Computed values

Crystal	Symmetry	Case	Method	Remark	Result
zincblende gallium monoarsenide	#216	pair made of antisite gallium on the arsenic sublattice and antisite gallium on the arsenic sublattice, charge -1, spin 1/2, about C1 symmetry, nucleus: As with 4 Ga at 2.44 to 2.47 Å, 3.93 Å from the atom with the most spin	hybrid DFT (HSE06)	sensitive to the k-mesh; the isotropic part lacks core polarization; in a test radical the isotropic part was over 25% off the all-electron value	principal HFCC A(⁷⁵As), smallest in magnitude 25.8 MHz; intermediate-magnitude principal value of the ⁷⁵As hyperfine tensor 29.7 MHz; principal HFCC A(⁷⁵As), greatest in magnitude 110 MHz
reaction Hf(CH3)2Cp2(g) + SiH3N(CH3)2(g) → HfSi(s) + 2 CpH(g) + HN(CH3)2(g) + 1/2 C2H4(g) + CH4(g)	-	-	RPBE//rev-vdW-DF2	this method missed its lab check, putting depositions too far uphill	electronic reaction energy ΔEr 0.03 eV; reaction free energy at 200 °C with each gas at 1 bar -1.47 eV; reaction free energy at 300 °C with each gas at 1 bar -1.81 eV; reaction free energy at 400 °C with each gas at 1 bar -2.13 eV
wurtzite AlN	P63mc	Ca on Al's site next to Ga on Al's site, charge +1, spin 1, about C1 symmetry, nucleus: N with 2 Al at 1.90 to 1.93 Å, 1 Ga at 1.95 Å and 1 Ca at 2.22 Å, with the most spin	r2SCAN on HSE06 geometries	in a test radical the isotropic part was over 25% off the all-electron value	¹⁴N isotropic hyperfine coupling constant 21.8 MHz; dipolar hyperfine coupling T of ¹⁴N (A∥ = A_iso + 2T) 16.9 MHz
cubic BN (F-43m) with Si on 3.12% of the N sites (2.7×10²¹ cm⁻³)	-	periodic array of neutral dopants, at the undoped r2SCAN lattice, site symmetry 3m, no spin-orbit coupling	HSE06 on r2SCAN geometries	not checked against measurements; another form is close in energy, and other methods may prefer it; other states lie between the host-like edges	theoretical Eg(doped) − Eg(undoped), taken between host-like band edges 0.418 eV; theoretical minimum filled-to-empty band gap E_gap of the doped material across the Brillouin-zone sampling points 1.259 eV
rutile cell of 16 TiO2 formula units with substitution of 1 In for Ti and 1 Cl for O	-	clamped single-domain crystal at 0 K, lowest-energy atomic arrangement found, optimized at zero stress, space group Cm, referred to ideal rutile axes a ≤ b	DFT (PBEsol)	the same calculation in r2SCAN+rVV10 missed its lab check; the rutile cell can't hold a distortion that may lower it; the cell is polar, so this may be a frozen ferroelectric's response; undoped rutile TiO2 comes out much too soft	effective dielectric constant along the c axis over a ±1 MV/cm field range 274; P_ind along c (E = 1 MV/cm) 24.15 μC/cm2; stored energy density ∫E dP from 0 to 1 MV/cm along c 9.65 J/cm³
amorphous Ga2O3	-	reaction Ga-O + HBr → Ga-Br + H-O of one molecule with one Ga-O bond, at one 2.01 Å bond picked as typical, with the attacked Ga bonded to 6 O, and the leaving O to 3 Ga at angles of 112° and 136° to the bond	r2SCAN+rVV10	this method missed its lab check on reaction energies; a learned potential made the glass; other bonds change too; the search is unsure in glasses with a metal; the molecule falls apart with no barrier; includes a lasting rearrangement of the glass	ΔE_rxn (vs. free molecule + empty glass, negative = favourable) 1.86 eV
H interstitial in an amorphous In-W mixed oxide (In:W = 5:1 by moles of metal)	-	N = 165 atoms, sample 1	DD-PBE0 + transition-state theory with r2SCAN prefactors	a learned potential made the glass; the activation energy is too high, to judge by measurements on In-Ga-Zn oxides	activation energy for defect diffusion (charge +1, 100–400 °C) 1.32 eV; Arrhenius pre-exponential of the diffusivity as log10(D0 in cm²/s), q = +1, T = 100–400 °C -1.3
amorphous SiO2 with 4.1 OH per nm²	-	band of the bend of OH bonded to Si (the lower in wavenumber of 2 such; 2 modes per cell) at the reacting site after the step O-H* + SiMe3(NEt2) → O-SiMe2(NEt2)* + CH4, 1.5 nm² cell	r2SCAN+rVV10	such values missed their lab check in r2SCAN+rVV10; one small patch, and a learned potential made the glass; the product may have lower forms	harmonic vibrational frequency of the band's lowest mode 1063 1/cm; ω_harm (highest mode of the band) 1088 1/cm
Ta5N6	#193	interstitial bismuth (Bi_i) diffusion	RPBE on r2SCAN geometries	not checked against measurements; a lower path may be missing; may be a little too low, as the path may rely on the cell's periodic images	migration barrier within the (001) plane 3.08 eV; upper bound on the migration barrier for three-dimensional diffusion 6.52 eV; solution energy at the highest saddle point, relative to bulk Bi 10.91 eV; diffusion barrier between interstitial sites, excluding paths that rest on a host atom's site 12.07 eV
amorphous In-Zn oxide (In:Zn = 5:1)	-	O atom (bonded to 4 In at 2.14 to 2.22 Å) (the lower in coupling of 2 such), defect-free, quenched sample 3	HSE06 on r2SCAN geometries	such values missed their lab check; a learned potential made the glass	C_Q (e²qQ/h) of ¹⁷O -1.96 MHz
bare Si(100), with buckled dimers (p(2×2))	-	gain peak (mostly the C-H stretch of CH3 bonded to N) in the infrared difference spectrum (after less before, reacting groups only, field normal to the surface, 20 cm-1 line width) of the step HfCp(NMe2)3 → Hf(C5H5)(NMe2)2* + NMe2*, 1.2 nm² cell	r2SCAN+rVV10	the product may have lower forms	band position (harmonic approximation) 2986 1/cm
clean W(110)	-	band of the umbrella of CH3 bonded to C (mixed with the scissor of CH2 bonded to C and Ru; C-C stretch of CH2 bonded to C and Ru; the lower in wavenumber of 2 such; one mode per cell) at the reacting site after the step Ru(dmbd)(CO)3 → Ru(dmbd)(CO)2* + CO* (dmbd = 2,3-dimethylbutadiene), cell area 1.1 nm²	r2SCAN+rVV10	not checked against measurements; the product may have lower forms	infrared intensity per cell for polarization perpendicular to the surface 0.1 km/mol
orthorhombic diantimony triselenide	-	palladium replacing antimony, Wyckoff 4c, CN = 5 (Se), d_avg = 2.84 Å	hybrid DFT (HSE06)	-	q_max (stable charge states) 1 e; lowest value of q among the stable charge states -3 e
H-saturated diamond(111) with a single H bonded to each surface C atom	-	ordered monolayer of the alkene C6H12 (C-H* + R-CH=CH2 → C-CH2CH2R*, R = butyl), 3.65 molecules per square nanometre, with 1 in the computational cell	rev-vdW-DF2	this kind of calculation missed its lab check; such tilts were far too large	chain tilt angle from the surface normal 62 °
single antimony adatom on bare WC(0001) ending in W	-	unreacted with the surface	RPBE	the same calculation in r2SCAN+rVV10 missed its lab check	energy required to remove the adatom from the surface to vacuum as a free atom 3.85 eV
rutile (titanium(IV) oxide)	-	manganese replacing titanium, charge -2, spin 5/2, about D2h symmetry, nucleus: Ti with 6 O at 1.87 to 1.99 Å, 3.56 Å from the atom with the most spin, mean of 4 alike	hybrid DFT (HSE06)	hardly checked against measurements for such a metal	⁴⁷Ti hyperfine matrix eigenvalue with the smallest absolute value 0.00 MHz; intermediate-magnitude principal value of the ⁴⁷Ti hyperfine tensor 0.30 MHz; principal value of A(⁴⁷Ti) with the largest magnitude 0.52 MHz; core spin-polarisation contribution to the ⁴⁷Ti Fermi contact term 0.35 MHz
hydroxylated (-111) face of monoclinic-phase HfO2 with singly coordinated OH at 2.3 nm⁻² and bridging OH at 2.3 nm⁻²	-	band of the Hf-O stretch of O bonded to two Hf and Ru (mixed with the skeletal bend at Hf bonded to six O; one mode per cell) at the reacting site after the step O-H* + Ru(EtCp)(dmpd) → O-Ru(EtCp)* + Hdmpd (dmpd = 2,4-dimethylpentadienyl), cell area 1.3 nm²	DFT (PBEsol)	the product may have lower forms	mean internuclear distance r of the bonds taking part in the stretch 2.002 Å
amorphous In-Ga-Zn oxide (In:Ga:Zn = 1:2:1)	-	Ga atom (bonded to 5 O; to 4 O without the defect; 2.64 Å from the defect) at interstitial H (charge -1; as a hydroxyl; nearest metals Zn at 2.5 Å, Ga at 2.5 Å, Ga at 2.6 Å, Zn at 2.9 Å and Ga at 3.1 Å)	DFT (r2SCAN)	such values missed their lab check; a learned potential made the glass; it may ionize in a larger cell; metals trap two of the electrons, and in HSE06 such forms are almost never as stable as charge +1; includes a lasting rearrangement of the glass	gallium-71 quadrupolar coupling C_Q 8.0 MHz; quadrupole asymmetry parameter η 0.33
surface reaction N2H4(ads) → 2 NH2(ads) on Ir(111) with CO preadsorbed at a coverage of 7.8 nm⁻²	-	surface cell area 1.03 nm²	harmonic transition-state theory on r2SCAN+rVV10//rev-vdW-DF2	the same calculation in rev-vdW-DF2 missed its lab check on clean surfaces' barriers; the layer rearranges into a higher form than its reference, and a lower one may exist; the saddle is mainly another motion than the bond's breaking	log10(k1/s⁻¹), forward step, T = 200 °C 7.7; log10(k1/s⁻¹), forward step, T = 300 °C 8.8; log10(k1/s⁻¹), forward step, T = 400 °C 9.6; log10 of the site-normalized backward rate constant in s⁻¹ at unit coverages, 300 °C 0.5
c-boron monoarsenide	-	zinc replacing boron, minimum-energy configuration at every charge state	hybrid DFT (HSE06)	not checked against measurements	(-/0) CTL above the VBM 0.04 eV; rate of change with pressure of ET − EV for the (0/-1) level -1 meV/GPa; pressure coefficient of the depth of the (0/-1) charge transition level below the conduction band edge -6 meV/GPa
amorphous gallium zinc oxide with an atomic Ga:Zn ratio of 1:2	-	Zn atom (bonded to 4 O at 1.90 to 2.06 Å), quenched, defect-free, sample ID 6	DFT (r2SCAN)	such values missed their lab check; a learned potential made the glass	QCC C_Q for Zn-67 19.8 MHz; quadrupole asymmetry parameter η 0.59
AlP (F-43m) with C on 6.25% of the P sites (1.5×10²¹ cm⁻³)	-	periodic array of neutral dopants, at the undoped r2SCAN lattice, no spin-orbit coupling	TASK on r2SCAN geometries	the same calculation in HSE06 missed its lab check	theoretical band gap change of the undoped host at the same hole concentration in a jellium background 0.060 eV; optical effective mass of the undoped host with the same number of holes in a jellium background 0.658 m_e; bare plasma frequency ωp of the pristine host at equal hole density in a uniform neutralising background 1.78 eV
As vacancy with added N near the Al2O3/Ga-terminated GaAs(001) interface	-	depth 1.7 Å in GaAs from interface 1, upper cation-terminated GaAs(001)/Al2O3 interface	HISS	one site in one model; the defect moves or rebonds away from this site; includes a wider rearrangement of the stack; a lower state of another sort isn't counted; not checked against measurements	Eb vs. free N atom (EF = EV of GaAs, positive when bound) 4.61 eV; Eb vs. free N atom (EF = Ev + Eg/2 in GaAs, > 0 if bound) 5.42 eV
a free-standing (101) film of 6 cation layers cut from tetragonal (P42/nmc) Hf0.5Zr0.5O2	-	indexed on a 3.6 × 3.6 × 5.2 Å cell, Hf and Zr in alternate planes, bare, doped with 2 Sm for Hf and 1 O vacancy per 45 Å² cell, dopants in the outermost cation layer	r2SCAN+rVV10	not checked against measurements; the doped film is only metastable	layer-resolved mean bond-vector change on doping, cation layer 1 from the dopant side 0.42 Å; layer-resolved mean bond-vector change on doping, cation layer 2 from the dopant side 0.43 Å; layer-resolved mean bond-vector change on doping, cation layer 3 from the dopant side 0.10 Å; layer-resolved mean bond-vector change on doping, cation layer 4 from the dopant side 0.03 Å; layer-resolved mean bond-vector change on doping, cation layer 5 from the dopant side 0.01 Å; layer-resolved mean bond-vector change on doping, cation layer 6 from the dopant side 0.02 Å
the aqueous conversion of [Zn(C5H7O2)2(H2O)2] (octahedral, singlet, ligand bound by 4 carbonyl O) to [Zn(C5H7O2)2(H2O)] (trigonal bipyramidal, singlet, ligand bound by 4 carbonyl O)	-	balanced by liquid water; ligand, in any protonation state: acetylacetonate	PBE0-D3(BJ)/SMD//B3LYP-D4 with no outer waters	not checked against measurements	ΔG° at 25 °C -6.9 kJ/mol
CH3 adsorbed on Rh(111) precovered with 11.9 O per nm²	-	1.01 nm² cell	RPBE//rev-vdW-DF2	the same calculation in rev-vdW-DF2 missed its lab check on clean surfaces	ΔE_ads (negative for stable adsorption) -1.26 eV; change in adsorbate binding energy from the clean surface (positive = weakened, negative = strengthened) 0.15 eV
amorphous indium zinc oxide with an atomic In:Zn ratio of 2:1	-	O atom (bonded to 4 In at 2.19 to 2.39 Å), quenched, defect-free, sample ID 3	DFT (r2SCAN)	such values missed their lab check; a learned potential made the glass	C_Q (e²qQ/h) of ¹⁷O -3.03 MHz; quadrupole asymmetry parameter η 0.79
overall deposition reaction Ti(CH3)Cl3(g) + 2 SiH4(g) → TiSi2(s) + 2 H2(g) + CH4(g) + 3 HCl(g)	-	-	rev-vdW-DF2	this method missed its lab check, putting depositions too far uphill	electronic reaction energy ΔEr 0.85 eV; reaction free energy at 200 °C with each gas at 1 bar -0.63 eV; reaction free energy at 300 °C with each gas at 1 bar -0.93 eV; reaction free energy at 400 °C with each gas at 1 bar -1.24 eV
α-Al2O3	R-3c	La on Al's site next to Zn on Al's site, in its lowest form at each charge	DD-r2SCAN	the supercell may bias an open shell's anisotropy; not checked against measurements	strain derivative of the formation energy in charge state 0 under tensile biaxial strain in the (001) plane -744 meV/%; strain derivative of the defect formation energy for uniaxial stress along [100] (tensile strain positive), charge state 0, minimum over defect orientations -324 meV/%; maximum ∂E_form/∂ε over orientations, uniaxial tension along [100] with lateral relaxation, charge state 0 -222 meV/%
RuCl2(CO)3 adsorbed on Ru(0001) precovered with 23.6 B per nm²	-	1.02 nm² cell	RPBE//rev-vdW-DF2	the same calculation in rev-vdW-DF2 missed its lab check on clean surfaces; the surface itself rearranges; the layer has a lower arrangement that the search missed; the search may have missed a lower arrangement of the layer	ΔE_ads (negative for stable adsorption) -1.19 eV
Ge(111), with one H on each top Ge atom	-	etch step (*Ge)SiBr3 + HBr(g) → *GeH + SiBr4(g) (HBr breaking the last Si-Ge back bond), 1.25 nm² cell	r2SCAN+rVV10	-	post-reaction outward dipole of the simulation cell minus that of the pre-reaction surface (any gas-phase product excluded) 0.18 e Å
As2Se3 glass	-	reaction As-Se + HCl → As-Cl + H-Se of one molecule with one As-Se bond, a single typical 2.41 Å bond between the attacked As (bound to 3 Se) and the leaving Se (bound to 2 As, bond angle 93°)	PBE0-D3(BJ) on r2SCAN+rVV10 geometries	the same calculation in r2SCAN+rVV10 missed its lab check on reaction energies; a learned potential made the glass	ΔE_rxn (vs. free molecule + empty glass, negative = favourable) 0.30 eV